First-principles data

r2SCAN meta-GGA gives wurtzite Al0.67Sc0.33N with B on 8.33% of the cation sites ((0001) film at 0% biaxial strain, one quasi-random Al28Sc16B4N48 cell, lowest unconstrained path found for polarization reversal in 48 formula units) (remark: not checked against measurements) a polarization switching barrier of 49.8 meV per formula unit.